{"formula": "monolayer MoS2 on a polar monolayer of α-In2Se3", "case": "√7×√7 on 2×2 cells, rotated by 19°, the polar layer strained to fit, the polar layer's dipole away from MoS2, which lies on its sixfold side", "xc": "rev-vdW-DF2", "remark": "not checked against measurements", "valence band edge of MoS2 relative to the vacuum below the polar layer [eV]": -5.156, "conduction band offset (MoS2's edge minus the polar layer's) [eV]": 1.349, "conduction band edge of MoS2 relative to the vacuum below the polar layer [eV]": -3.405}
{"formula": "ML MoS₂ atop polar ML CuBiP₂S₆", "case": "cells: 2×2 on 1×1, polar layer: strained to match, dipole toward MoS₂, Cu side at the interface", "xc": "r2SCAN+rVV10", "remark": "not checked against measurements", "valence band edge of MoS2 relative to the vacuum below the polar layer [eV]": -6.249, "conduction band edge of MoS2 relative to the vacuum below the polar layer [eV]": -4.599}